Simulation summary

| formula | symmetry | system | functional | remark | highest optical phonon frequency at Γ [cm⁻¹] |
|---|---|---|---|---|---|
| GeSiC2 | P-6m2 | +1% uniaxial strain along [11-20] | r2SCAN+D3(BJ) | without LO-TO splitting | 928 |
| Ta₂Li | P2₁/m | at 20 GPa | PBEsol | without LO-TO splitting | 558 |
| ScRhPt₂ | P4/mmm | +2% uniaxial strain along [100], other dimensions held | PET-OMat-S (machine-learned potential) | without LO-TO splitting | 222 |
| K4SiGeP4 | I222 | +2% uniaxial strain along [001], other dimensions held | PBEsol | without LO-TO splitting | 442 |